Formula	Symmetry	System	Theory	Remark	Result
TlHClBr	Cm	(010) surface, 12.5 Å film	HISS	-	electron affinity χ 2.21 eV
KNa<sub>2</sub>ScBr<sub>6</sub>	R3	La<sub>Sc</sub> defect, 1 in every 4 substituted	DFT-HSE06	-	computed widest gap in the density of states around E<sub>F</sub> 4.844 eV; computed energy gap between occupied and unoccupied states 4.844 eV
Ta<sub>2</sub>Co<sub>3</sub>Si(10-10) surface	P6<sub>3</sub>/mmc	slab thickness = 12.5 Å	r2SCAN+rVV10	-	N(E) within ~0.2 eV of E<sub>F</sub> 1.010 states/eV per atom
In<sub>2</sub>Sb<sub>4</sub>Se<sub>4</sub>Te<sub>5</sub>	-	Ge<sub>Sb</sub> defect (site 3 of 4) in a sheet, 25% Ge doping	DFT-HSE06	-	WF 5.43 eV
Ba<sub>3</sub>Cr<sub>2</sub>O<sub>8</sub>	R-3m	La<sub>Ba</sub> defect (6-fold site), 1 in every 6 substituted	r2SCAN+rVV10	doubtful: it includes the strain energy of another functional's geometry	energy of substitution -1.51 eV
Ti<sub>4</sub>PdS<sub>8</sub>(110) surface	I-4m2	slab thickness = 9.9 Å	TM	-	computed band-gap energy 0.00 eV
Cs<sub>2</sub>PtF<sub>4</sub>Cl<sub>2</sub>	I4/mmm	-	DFT (LDA)	doubtful: it includes the strain energy of another functional's geometry	ΔH<sub>f</sub> -2.04 eV per atom
ZnPbF<sub>6</sub>	R-3	-	DD-PBE0	doubtful	computed widest gap in the density of states around E<sub>F</sub> 6.140 eV
Pb3Sn3S2Se4	P-3m1	(10-10) surface, 10.9 Å film	DFT-PBEsol	-	valence band maximum below the vacuum level 4.61 eV
B1 AlN	-	Zn<sub>Al</sub> defect, 1 in every 16 substituted	DFT-r2SCAN	doubtful	cell spin magnetic moment 0.342 μB; maximum atom-resolved spin moment 0.026 μB
PtGeTe(010) surface	Pca2<sub>1</sub>	slab thickness = 6.3 Å	DFT-PBEsol	-	specific surface energy 0.61 J/m²
InBiS	-	Se<sub>S</sub> defect in a sheet, 1 in every 12 substituted	HISS	-	computed widest gap in the density of states around E<sub>F</sub> 2.175 eV; computed energy gap between occupied and unoccupied states 2.175 eV
Pd<sub>10</sub>AgAu	P4/mmm	-	DFT-r2SCAN	-	lattice parameter a 2.780 Å; c-axis lattice parameter 11.89 Å; theoretical density 12.38 g/cc; mean nearest-neighbor separation 2.764 Å; average distance d<sub>avg</sub> from Au to the 12 nearest atoms 2.825 Å; average distance d<sub>avg</sub> from Ag to the 12 nearest atoms 2.825 Å
MgPbSnS<sub>3</sub>	P3m1	Ge<sub>Sn</sub> defect, 1 in every 4 substituted	DFT-HSE06	-	energy of substitution 0.42 eV
MgZrRh(001) surface	Pnma	slab thickness = 8.2 Å	r2SCAN+rVV10	doubtful: it includes the strain energy of another functional's geometry	specific surface energy 1.96 J/m²
MgHgTe<sub>2</sub>(100) surface	Pmn2<sub>1</sub>	slab thickness = 9.2 Å	DFT-HSE06	-	computed smallest valence-to-conduction band gap at the same k-point 2.147 eV
BaCaZnAs2	Cmc21	(010) surface, 8.5 Å film	mBEEF	-	valence band maximum below the vacuum level 2.36 eV
SrCu<sub>2</sub>O<sub>3</sub>	Pmmn	-	DFT-HSE06	-	N(E) within ~0.4 eV of E<sub>F</sub> 0.202 states/eV per atom
half-Heusler TiRhSb(110) surface	-	slab thickness = 8.6 Å	DFT-HSE06	-	computed smallest valence-to-conduction band gap at the same k-point 0.725 eV
Hf<sub>4</sub>Zr<sub>2</sub>AlAs<sub>2</sub>	Amm2	-	DFT-r2SCAN	-	B<sub>0</sub> 131 GPa
CoCu<sub>8</sub>(110) surface	I4/mmm	slab thickness = 10.6 Å	DFT (LDA)	doubtful: it includes the strain energy of another functional's geometry	specific surface energy 2.31 J/m²
Nb3B2	P4/mbm	Mo substituting for Nb (6-fold site), 1 in 18	DFT-PBEsol	-	energy of substitution 0.36 eV
Fe<sub>4</sub>Ni<sub>5</sub>	-	(100) slab, ~11 Å thick ({110} of the parent cubic lattice), outermost Fe replaced by Co	DFT-r2SCAN	-	magnetization M 1.61 Bohr magnetons per atom
In2Si2O7	Fd-3m	Nb substituting for Si, 1 in 8	DFT-r2SCAN	-	lattice parameter a 9.571 Å; average bond length at the dopant site (6 nearest neighbors) 1.975 Å; relative variation of the volume per atom 4.448 %
Ta<sub>5</sub>W<sub>4</sub>Pt(110) surface	P4/mmm	slab thickness = 4.6 Å	DFT-r2SCAN	-	specific surface energy 2.83 J/m²
Cs2SrZn2S4	C2/m	(010) surface, 8.1 Å film	DFT-r2SCAN	-	valence band maximum below the vacuum level 4.27 eV
Sr<sub>2</sub>Ag	Pnma	-	PET-OMAD-S (machine-learned potential)	-	volume 36.5 Å³/atom
PrMnSi	P4/nmm	-	rev-vdW-DF2+U	-	magnetization M 1.46 Bohr magnetons per atom
YScIr	Pnma	-	HISS	-	N(E) within ~0.4 eV of E<sub>F</sub> 0.573 states/eV per atom
KLiCu2Cl4	I222	(001) surface, 8.0 Å film	mBEEF	doubtful: the result may owe much to the strain of another method's geometry	valence band maximum below the vacuum level 5.68 eV
CsCl-type PdCu	-	Sb<sub>Pd</sub> defect, 1 in every 16 substituted	SOGGA11	-	energy of substitution -0.56 eV
RuCoCu	P-3m1	-	DFT-r2SCAN	-	N(E) within ~0.2 eV of E<sub>F</sub> 0.821 states/eV per atom; near-E<sub>F</sub> spin polarization -17.75 %; maximum atom-resolved spin moment 1.954 μB